formula, symmetry, system, theory, result
In3Al2PSb4, R3m, "(11-20) surface, 4.4 Å film", DFT (r2SCAN), average nearest-neighbour interatomic distance 2.599 Å; geometric slab thickness excluding atomic radii 3.109 Å; shortest nearest-neighbor distance 2.317 Å
Ir3Cu4Al3, P2/m, "(100) slab, t_film = 11.3 Å", DFT (r2SCAN), average nearest-neighbour interatomic distance 2.477 Å; geometric slab thickness excluding atomic radii 9.574 Å; shortest nearest-neighbor distance 2.427 Å
Sc2ZnAl2, P4/mbm, "(100) surface, 9.8 Å film", DFT (r2SCAN), average nearest-neighbour interatomic distance 2.695 Å; geometric slab thickness excluding atomic radii 8.801 Å; shortest nearest-neighbor distance 2.522 Å
ZrCoBC, P4/nmm, "(100) surface, 10.1 Å film", DFT (r2SCAN), average nearest-neighbour interatomic distance 1.828 Å; geometric slab thickness excluding atomic radii 8.561 Å; shortest nearest-neighbor distance 1.494 Å
PtB, -, "(11-20) surface slab, ~9 Å thick, outermost Pt replaced by Pd", DFT (PBEsol), average nearest-neighbour interatomic distance 1.985 Å; vertical height h between the lowest and highest atoms 7.321 Å; nearest-neighbour separation between a substitutional atom and the host film 2.043 Å
Ag8In3, C2/m, "(110) slab, t_film = 7.4 Å", DFT (r2SCAN), average nearest-neighbour interatomic distance 2.768 Å; geometric slab thickness excluding atomic radii 6.660 Å; shortest nearest-neighbor distance 2.685 Å
BaIn2Te4, P4/nbm, "(100) slab, t_film = 12.7 Å", hybrid DFT (HSE06), average nearest-neighbour interatomic distance 2.918 Å; geometric slab thickness excluding atomic radii 11.77 Å; shortest nearest-neighbor distance 2.784 Å
Hf2ZrTiN4, R-3m, "(11-20) slab, t_film = 4.7 Å", DFT (r2SCAN), average nearest-neighbour interatomic distance 2.157 Å; geometric slab thickness excluding atomic radii 3.078 Å; shortest nearest-neighbor distance 2.074 Å
CrIrNi, P21/m, "(010) slab, t_film = 8.3 Å", DFT (r2SCAN), average nearest-neighbour interatomic distance 2.463 Å; geometric slab thickness excluding atomic radii 6.212 Å; shortest nearest-neighbor distance 2.423 Å
YbB12, Fm-3m, "(001) slab, t_film = 7.5 Å", DFT (r2SCAN), average nearest-neighbour interatomic distance 1.741 Å; geometric slab thickness excluding atomic radii 5.966 Å; shortest nearest-neighbor distance 1.636 Å
Hf5TaFe4, P4/mmm, "(110) slab, t_film = 6.6 Å", DFT (PBEsol), average nearest-neighbour interatomic distance 2.625 Å; geometric slab thickness excluding atomic radii 4.446 Å; shortest nearest-neighbor distance 2.493 Å
InAlSe2, C2/c, "(001) surface, 7.4 Å film", hybrid DFT (HSE06), average nearest-neighbour interatomic distance 2.497 Å; geometric slab thickness excluding atomic radii 6.008 Å; shortest nearest-neighbor distance 2.248 Å
Sc3Pd7, C2/m, "(100) slab, t_film = 21.1 Å", DFT (r2SCAN), average nearest-neighbour interatomic distance 2.700 Å; geometric slab thickness excluding atomic radii 19.49 Å; shortest nearest-neighbor distance 2.607 Å
ordered Cs0.4Li0.6I, C2/m, "(010) slab, t_film = 7.0 Å", hybrid DFT (HSE06), average nearest-neighbour interatomic distance 2.917 Å; geometric slab thickness excluding atomic radii 5.161 Å; shortest nearest-neighbor distance 2.607 Å
Cr4InAlC2, P-6m2, "(11-20) slab, t_film = 5.7 Å", DFT (PBEsol), average nearest-neighbour interatomic distance 2.090 Å; geometric slab thickness excluding atomic radii 4.815 Å; shortest nearest-neighbor distance 1.871 Å
ordered Ba0.5Sr1.5Zn, C2/m, "(110) slab, t_film = 8.6 Å", DFT (r2SCAN), average nearest-neighbour interatomic distance 3.007 Å; geometric slab thickness excluding atomic radii 7.469 Å; shortest nearest-neighbor distance 2.480 Å
La3Ag2Al4, -, "(001) surface slab, about 8 Å thick, orientation given in the ordered crystal's axes, with magnesium in place of the outermost aluminum", DFT (PBEsol), average nearest-neighbour interatomic distance 2.885 Å; vertical height h between the lowest and highest atoms 6.241 Å; nearest-neighbour separation between a substitutional atom and the host film 2.782 Å
MnPdS2, R-3m, "(11-20) slab, t_film = 4.7 Å", DFT (r2SCAN), average nearest-neighbour interatomic distance 2.285 Å; geometric slab thickness excluding atomic radii 3.411 Å; shortest nearest-neighbor distance 2.214 Å
Rh2Pd3, -, "(0001) surface slab, roughly 11 Å in thickness, a {111} face of the cubic parent, outermost rhodium substituted with ruthenium", DFT (PBEsol), average nearest-neighbour interatomic distance 2.656 Å; vertical height h between the lowest and highest atoms 8.805 Å; nearest-neighbour separation between a substitutional atom and the host film 2.641 Å
Co3Ni2Al5, -, "(101) surface slab, roughly 11 Å in thickness, a {510} face of the cubic parent, outermost aluminum substituted with copper", DFT (PBEsol), average nearest-neighbour interatomic distance 2.417 Å; vertical height h between the lowest and highest atoms 10.31 Å; nearest-neighbour separation between a substitutional atom and the host film 2.427 Å
Sr2CaAu2, P4/mbm, "(100) surface, 12.1 Å film", DFT (PBEsol), average nearest-neighbour interatomic distance 3.019 Å; geometric slab thickness excluding atomic radii 10.92 Å; shortest nearest-neighbor distance 2.828 Å
CdHg4SeTe4, Imm2, "(100) slab, t_film = 9.1 Å", DFT (r2SCAN), average nearest-neighbour interatomic distance 2.734 Å; geometric slab thickness excluding atomic radii 7.724 Å; shortest nearest-neighbor distance 2.617 Å
NbAu2, Cmcm, "(001) slab, t_film = 7.2 Å", DFT (r2SCAN), average nearest-neighbour interatomic distance 2.793 Å; geometric slab thickness excluding atomic radii 4.993 Å; shortest nearest-neighbor distance 2.759 Å
NaBeP, P-6m2, "(11-20) slab, t_film = 14.6 Å", hybrid DFT (HSE06), average nearest-neighbour interatomic distance 2.339 Å; geometric slab thickness excluding atomic radii 13.34 Å; shortest nearest-neighbor distance 1.944 Å
Cs2HfCl4Br2, C2/m, "(001) slab, t_film = 12.2 Å", hybrid DFT (HSE06), average nearest-neighbour interatomic distance 2.766 Å; geometric slab thickness excluding atomic radii 9.547 Å; shortest nearest-neighbor distance 2.445 Å
Y5IrZn4, P4/mmm, "(110) slab, t_film = 9.9 Å", DFT (r2SCAN), average nearest-neighbour interatomic distance 2.936 Å; geometric slab thickness excluding atomic radii 7.565 Å; shortest nearest-neighbor distance 2.777 Å
La2Mo2C3, C2/m, "(010) slab, t_film = 8.6 Å", DFT (r2SCAN), average nearest-neighbour interatomic distance 2.160 Å; geometric slab thickness excluding atomic radii 7.082 Å; shortest nearest-neighbor distance 1.976 Å
WAlO4, Cmmm, "(010) surface, 13.3 Å film", DFT (r2SCAN), average nearest-neighbour interatomic distance 1.885 Å; geometric slab thickness excluding atomic radii 12.90 Å; shortest nearest-neighbor distance 1.774 Å
V11Mo, Immm, "(001) slab, t_film = 6.3 Å", DFT (r2SCAN), average nearest-neighbour interatomic distance 2.539 Å; geometric slab thickness excluding atomic radii 4.208 Å; shortest nearest-neighbor distance 2.496 Å
CoAg2Cu3, P-3m1, "(10-10) slab, t_film = 4.6 Å", DFT (PBEsol), average nearest-neighbour interatomic distance 2.454 Å; geometric slab thickness excluding atomic radii 4.095 Å; shortest nearest-neighbor distance 2.258 Å
HfAuAg, P4/nmm, "(100) surface, 6.9 Å film", DFT (r2SCAN), average nearest-neighbour interatomic distance 2.763 Å; geometric slab thickness excluding atomic radii 5.289 Å; shortest nearest-neighbor distance 2.740 Å
Ti2ZnAl3, -, "(100) surface slab, about 8 Å thick, orientation given in the ordered crystal's axes, with tin in place of the outermost aluminum", DFT (PBEsol), average nearest-neighbour interatomic distance 2.721 Å; vertical height h between the lowest and highest atoms 6.987 Å; nearest-neighbour separation between a substitutional atom and the host film 2.789 Å